When Sn2CdO3 (Cmm2) is calculated with optB86b-vdW, the density of states within about 0.4 eV of the Fermi energy is 0.084 states/eV per atom. We ran DFT (PBE) on MnCd3O4 (P4/mmm) and found that its calculated bandgap is 0.0 eV. When anhydrite (calcium sulfate) (-2.4% biaxial strain in the (001) plane, other dimensions held) is calculated with HSE06@PBE, the calculated lowest direct bandgap is 8.949 eV. We ran DFT (PBE) on calcite-type magnesium carbonate (+1% biaxial strain in the (0001) plane) and found that its out-of-plane strain ε_⊥ for the (0001) orientation is -0.724 %.